{"compound": "NiCu2Cl6(10-1) surface", "space_group": "C2/m", "method": "r²SCAN+U", "surface energy [J/m2]": 0.11}
{"compound": "ZrCuLaN2", "space_group": "Pm", "method": "r2SCAN", "volume [Å³/atom]": 14.1}
{"compound": "LiLa2MoO6", "space_group": "P21/c", "method": "HSE06", "calculated band gap [eV]": 1.64}
{"compound": "VTa2O7", "space_group": "Cc", "method": "r²SCAN+U+rVV10", "remark": "the magnetic order is undecided", "magnetic moment [μB/atom]": 0.10}
{"compound": "Rh3Si5", "space_group": "P2/m", "system": "spin-restricted", "method": "r2SCAN", "volume [Å³/atom]": 15.3}
{"compound": "Cd4Na3SbS8(321) surface", "space_group": "P-43m", "method": "r²SCAN+rVV10", "remark": "perhaps lowered by a distortion", "surface energy [J/m2]": 0.20}
{"compound": "HfInSbS5", "space_group": "P21/m", "method": "r²SCAN+rVV10", "calculated least direct gap [eV]": 1.92}
{"compound": "NdPd3H4", "space_group": "Pm-3n", "method": "r²SCAN+rVV10", "formation energy [eV/atom]": -0.40}
{"compound": "Co4WTaB2", "space_group": "P21/m", "method": "r2SCAN", "formation energy [eV/atom]": -0.30}
{"compound": "Y9C", "space_group": "P63/mmc", "method": "r2SCAN", "energy above competing phases [meV/atom]": 12, "cohesive energy [eV/atom]": 4.58, "states at Fermi level [per eV per atom]": 0.56}
{"compound": "Mg2BO4H(100) surface", "space_group": "P21", "method": "r²SCAN+rVV10", "surface energy [J/m2]": 0.58}
{"compound": "BiAs", "space_group": "R-3m", "method": "r²SCAN+rVV10", "bulk modulus [GPa]": 38}
{"compound": "OsTi4La7O21", "space_group": "P-3c1", "method": "r²SCAN+U", "bulk modulus [GPa]": 150}
{"compound": "trihafnium tetranitride", "space_group": "Pnma", "method": "r2SCAN", "formation energy [eV/atom]": -1.87}
{"compound": "SiNCl", "space_group": "Pca21", "method": "HSE06", "calculated band gap [eV]": 7.00}
{"compound": "AuBS2", "space_group": "I-42d", "method": "r2SCAN", "formation energy [eV/atom]": -0.13}
{"compound": "RuCa3", "space_group": "R-3m", "method": "r2SCAN", "remark": "the magnetic order is undecided", "largest atomic moment [μB]": 0.04, "magnetisation [T]": 0.02, "size of the spin polarisation at Fermi level [%]": 9}
{"compound": "Ti2Al2YLuSr2O12", "space_group": "P1", "method": "r2SCAN", "shear modulus [GPa]": 113, "Young's modulus [GPa]": 285}
{"compound": "Cr2CN", "space_group": "P63/mmc", "method": "r2SCAN", "energy above competing phases [meV/atom]": 166, "states at Fermi level [per eV per atom]": 0.59}
{"compound": "MnTi6C6N", "space_group": "R-3", "system": "double counting: fixed, bands: pbesol, kelvin: 600", "method": "PBEsol+DMFT at 600 K with a fixed double counting", "magnetic ions' share of the states at the poorer edge of the gap by DMFT, taken as 0 if there is no gap or a wide band sets it [%]": 0.00}
{"compound": "MnPd4Ag", "space_group": "P4/mmm", "method": "r2SCAN", "shear modulus [GPa]": 50, "Young's modulus [GPa]": 135}
{"compound": "Tc3Nb4TiSr4K4O24", "space_group": "P-43m", "method": "r2SCAN", "calculated band gap [eV]": 0.19}
{"compound": "W9Se13S17", "space_group": "P1", "method": "an optimally tuned hybrid with spin-orbit coupling", "calculated band gap [eV]": 2.17}
{"compound": "ZrPS4Cl", "space_group": "P-1", "method": "r²SCAN+rVV10", "volume [Å³/atom]": 24.0}
{"compound": "MnCaAs", "space_group": "P4/nmm", "method": "r2SCAN", "volume [Å³/atom]": 20.9}
{"compound": "SnIr5VScB2(001) surface", "space_group": "Pmc21", "method": "r2SCAN", "surface energy [J/m2]": 2.15}
{"compound": "Cr2N", "space_group": "P-31m", "system": "(10-10) surface", "method": "r2SCAN", "work function [eV]": 3.78, "measured": "Cr2N (P-31m): work function 3.45 eV (film, 298 K, ion-plasma coating on steel, glow-discharge cleaned, contact potential difference)"}
{"compound": "HfLa2O5", "space_group": "C2/c", "system": "start: r²SCAN", "method": "GW (G0W0@r²SCAN)", "calculated band gap [eV]": 5.74}
{"compound": "Cu2NaO2", "space_group": "C2/m", "method": "r²SCAN+U", "volume [Å³/atom]": 11.7}
{"compound": "Pd6NiCoSi4", "space_group": "P-62m", "method": "r2SCAN", "largest atomic moment [μB]": 1.25, "magnetisation [T]": 0.00, "size of the spin polarisation at Fermi level [%]": 0.00, "lead of parallel spins over the best other order [meV per magnetic atom]": -35}
{"compound": "calcium metaborate(I)", "method": "r2SCAN", "density [g/cm³]": 2.71, "energy above competing phases [meV/atom]": 22, "cohesive energy [eV/atom]": 6.60, "measured": "density 2.7 g/cm³ (orthorhombic)"}
{"compound": "OsRhYS5", "space_group": "Pca21", "method": "r²SCAN+rVV10", "volume [Å³/atom]": 17.6}